Simulation summary

DFT-PBEsol predicts that Rh₈V (100) (space group I4/mmm) (8.0 Å thick film) has a DOS near E_F (about ±0.2 eV) of 1.212 states/eV per atom. GAM gives GaIrTiMg (110) (space group F4̄3m) (6.6 Å thick film) (remark: doubtful: it includes the strain energy of another functional's geometry) a surface energy σ of 2.07 J/m^2.